Compound & Symmetry & Case & Method & Remark & Electronic density of states near the Fermi level (within about 0.2 eV) [states/eV per atom] \\
\hline
Ir1 Si1 Sr1 & P4/nmm, #129 & (100) surface plane, d$_{slab}$ = 10.2 Å & PBEsol & doubtful & 0.625 \\